Calculated properties

crystal	symmetry	system	theory	Rh–C nearest-neighbour bond length for charge +1 [Å]	displacement of Rh from the lattice site in charge state +1 [Å]	Rh–C nearest-neighbour bond length for charge 0 [Å]	displacement of Rh from the lattice site in charge state 0 [Å]	Rh–C nearest-neighbour bond length for charge -1 [Å]	displacement of Rh from the lattice site in charge state -1 [Å]
3C-SiC	F-43m	Rh on Si's site	DD-RSH-CAM	1.96	0.01	1.99	0.01	2.02	0.01